Computed values

[optB88-vdW] TaNbAsP in Imm2, (1 0 0) slab, slab thickness = 10.1 Å: computed VBM–CBM gap = 0.0 eV
[r2SCAN meta-GGA] Mg2SSe in R3m, (11-20) slab, slab thickness = 18.2 Å: electron affinity (EA) = 2.9 eV